{"formula": "MnRh", "sg": "No. 51", "xc": "r²SCAN", "remark": "doubtful: it relaxed to a cell whose proportions differ from the given one's by over 8%", "total magnetic moment per atom [μB per atom]": 0.0}
{"formula": "hexagonal close-packed rhodium", "case": "at 4 GPa", "xc": "r²SCAN", "remark": "doubtful", "⟨vF⟩ [10⁵ m/s]": 3.978}
{"formula": "CsIrSe2", "sg": "No. 164", "xc": "AK13", "me* [m0]": 0.60}
{"formula": "CN2NbTa2", "sg": "No. 6", "xc": "r²SCAN+SOC", "DOS within ~0.4 eV of EF [states/eV per atom]": 0.232}
{"formula": "Mg7S2Se3Te2", "sg": "No. 160", "xc": "r²SCAN", "me* [m0]": 0.24}
{"formula": "AsGe5W3", "sg": "No. 5", "xc": "optPBE-vdW", "V/N [Å³ per atom]": 16}
{"formula": "Sn2Zn3Te5", "sg": "I-4m2", "xc": "r²SCAN", "min. optical phonon freq. at Γ (imag. as negative) [cm⁻¹]": -38.92}
{"formula": "MoNb2Zr", "sg": "No. 123", "xc": "HSE", "bulk elastic modulus [GPa]": 159}